Simulation summary

Si_Al at the Σ5 (210)[001] STGB of CsCl-type RuAl, substituting on the most compressed Al site, one solute atom per 1.19 nm² / r²SCAN (remark: not checked against measurements) / segregation energy from substitutional solution in the RuAl bulk (negative when the solute is bound): -0.39 eV
Ru-for-Al substitution at the CSL interface of RuAl(110) and TiN(111) (Ti-terminated), substituting on the most compressed Al site, one antisite atom per 1.64 nm², matched at 13:21 surface cells, rotated by 11.3°, TiN strained by 1.7% and -1.2% / r²SCAN (remark: not checked against measurements; an idealized interface, with no sites tried inside the TiN) / segregation energy from substitutional solution in the RuAl bulk (negative when the solute is bound): 0.17 eV
Si substituting for Al at the coincidence interface of RuAl(110) with Si-terminated 3C-SiC(111), one solute atom per 1.64 nm², matched at 13:20 surface cells, rotated by 16.1°, SiC strained by 0.8% and -1.3% / GGA-PBEsol (remark: not checked against measurements; an idealized interface, with no sites tried inside the SiC) / solute segregation energy to the energetically preferred site from a substitutional site in bulk RuAl (negative if bound): -0.17 eV
Al replacing Ru at the coincidence heterointerface of RuAl(110) and the Ta-terminated (0001) face of WC-prototype TaN, one antisite atom per 1.51 nm², matched at 6:10 surface cells, rotated by 24.7°, TaN strained by 1.6% and -0.5% / GGA-PBEsol (remark: not checked against measurements; an idealized interface, with no sites tried inside the TaN) / solute segregation energy to the energetically preferred site from a substitutional site in bulk RuAl (negative if bound): -0.02 eV